| formula | symmetry | case | theory | result |
|---|---|---|---|---|
| TiGeSi | P2, monoclinic | at 4 GPa | PBE | longest Si bond length in the first coordination shell 3.262 Å; volumetric change -2.977 % |
| SiCO4 | C222_1, orthorhombic | -3.6% uniaxial deformation along [001] | PBEsol | longest Si bond length in the first coordination shell 1.638 Å; strain averaged over the two transverse directions 0.530 % |
| ordered Zr0.5Ti0.5Si | Pmn2_1, orthorhombic | - | PBE | longest Si bond length in the first coordination shell 2.947 Å |
| FeB-type titanium monosilicide | Pnma, orthorhombic | under biaxial strain of +3% in the (100) plane | PBEsol | longest Si bond length in the first coordination shell 2.746 Å; (100) out-of-plane strain -2.462 % |
| CoNiSi4 | C2/m | +1.5% biaxial strain in the (001) plane | PBEsol | longest Si bond length in the first coordination shell 2.726 Å; (001) out-of-plane strain -1.478 % |
| ordered Si0.5Ge0.5 | Cm, monoclinic | under biaxial strain of +1.6% in the (010) plane | PBE | longest Si bond length in the first coordination shell 2.463 Å; (010) out-of-plane strain -0.645 % |
| TiSi2O6 | C222, orthorhombic | under biaxial strain of +1% in the (001) plane | PBE | longest Si bond length in the first coordination shell 1.636 Å; (001) out-of-plane strain -1.245 % |
| lutetium nickel silicide Lu2Ni3Si5 | Ibam, orthorhombic | +2% uniaxial deformation along [010] | PBE | longest Si bond length in the first coordination shell 2.581 Å; strain averaged over the two transverse directions -0.656 % |
| TiSiO4 | Pmma | - | PBE | longest Si bond length in the first coordination shell 1.633 Å |
| TiPt3Si4 | Pm | -1.5% biaxial strain in the (001) plane | r²SCAN | longest Si bond length in the first coordination shell 2.762 Å; (001) out-of-plane strain 1.593 % |
| ordered Ge0.5Si0.5O2 | Cmmm, orthorhombic | -1.5% uniaxial deformation along [100] | PBEsol | longest Si bond length in the first coordination shell 1.806 Å; strain averaged over the two transverse directions 0.208 % |
| ordered WGe0.5Si1.5 | Cm, monoclinic | +2% uniaxial deformation along [001] | r²SCAN | longest Si bond length in the first coordination shell 2.697 Å; strain averaged over the two transverse directions -0.366 % |
| Si4CGe3 | Amm2, orthorhombic | - | PBEsol | longest Si bond length in the first coordination shell 2.310 Å |
| HfNbTi2Si4 | Pmmm | -1% biaxial strain in the (001) plane | PBEsol | longest Si bond length in the first coordination shell 2.973 Å; (001) out-of-plane strain 1.005 % |
| ordered Zr0.5Ti0.5Si2 | F222, orthorhombic | under biaxial strain of +1.6% in the (001) plane | PBE | longest Si bond length in the first coordination shell 3.347 Å; (001) out-of-plane strain -0.551 % |
| SnGeSiS6 | Cc, monoclinic | at 1 GPa | PBE | longest Si bond length in the first coordination shell 2.172 Å; volumetric change -4.735 % |